According to r2SCAN+rVV10, P21/c LaVO4(001) on P21/m PbTi3O7(001) has a work of separation of 1.24 J/m², a shortest distance across of 1.93 Å and an interface dipole of -0.739 eV.
At the r2SCAN+rVV10 level, P-3m1 NiTe2(0001) on P42/mnm MgSb2O6(001) shows a shortest distance across of 2.07 Å and an interface dipole of -1.30 eV.
According to r2SCAN+rVV10 with HSE06 band edges, a titanium dioxide (100) (P4_2/mnm)/orthorhombic aluminum tantalate (001) heterostructure, lattice match 2 has a valence offset (film less substrate) of 0.636 eV and a conduction offset (film less substrate) of -0.972 eV.
At the r2SCAN+rVV10 with HSE06 band edges level, zirconium silicate (100) (zircon type) with a molybdenum(110) overlayer shows an electron barrier of 1.91 eV.
At the r2SCAN+rVV10 level, orthorhombic zinc monoantimonide (100) covered by cubic sodium chloride (100) shows a work of separation of 0.189 J/m², a shortest distance across of 3.22 Å and an interface dipole of -0.126 eV.
According to r2SCAN+rVV10 with HSE06 band edges, a monoclinic gallium oxide (100)/rhombohedral copper gallium oxide (01-12) heterostructure has a valence offset (film less substrate) of -2.57 eV and a conduction offset (film less substrate) of -0.841 eV.
At the r2SCAN+rVV10 level, orthorhombic titanium monosilicide (001) covered by fcc rhodium(110), lattice match 2 shows a work of separation of 4.67 J/m², a shortest distance across of 2.19 Å and a contact potential of 0.753 eV.
At the r2SCAN+rVV10 level, monoclinic lithium orthotantalate (001) covered by cubic barium zirconate (100) shows a work of separation of 2.27 J/m², a shortest distance across of 2.04 Å and an interface dipole of -0.709 eV.